formula  space group  functional  result
YNi3Si2 (yttrium nickel silicide)  #191  RPA@r²SCAN  formation energy -0.66 eV/atom
Y-Pd-Al compound YPd2Al3  #191  PBEsol  elastic constant C33 257.6 GPa; elastic constant C44 71.77 GPa; Poisson's ratio (Hill average) 0.262; longitudinal speed of sound in a polycrystal 5.938 km/s; transverse speed of sound in a polycrystal 3.373 km/s; elastic Debye temperature 432.6 K